Computed values

Calculations on Ag4Zn [Immm] with PBEsol yield a compression modulus of 117 GPa.
With MACE-MPA-0 (machine-learned potential), we obtain for Zr5Ru3 [P4/mmm] a compression modulus of 164 GPa.
Calculations on AgAuN4Te2 [P-1] with HSE06+D3(BJ) yield a compression modulus of 9 GPa.
With PBEsol, we obtain for YTa2Rh3 [P4/mmm] a compression modulus of 158 GPa.
With MACE-MPA-0 (machine-learned potential), we obtain for Zr4GaSi [I422] a compression modulus of 108 GPa.
Calculations on CsLi2As [R-3m] with PET-MAD-S 1.6 (machine-learned potential) yield a compression modulus of 20 GPa.
With PBEsol, we obtain for BaSrSn [P4/nmm] a compression modulus of 24 GPa.
With PET-OMat-S (machine-learned potential), we obtain for BaTiP2 [R-3m] a compression modulus of 69 GPa.
Calculations on ordered Mo0.5W2.5Pt [C2/m] with PBEsol yield a compression modulus of 306 GPa.
Calculations on CaCoRuGe2 [I-4m2] with PBEsol yield a compression modulus of 112 GPa.
Calculations on Mn2SnNi9 [P-3m1] with PBEsol yield a compression modulus of 198 GPa.
Calculations on Co2IrAl3 [P4/mmm] with PBEsol yield a compression modulus of 210 GPa.